[HSE06+D3(BJ)] Ga2Te4S (C2/m) (remark: doubtful: it includes the strain energy of another functional's geometry): energy of mixing from Ga2Te5 and Ga2S5 in the C2/m structure = 127.3 meV/atom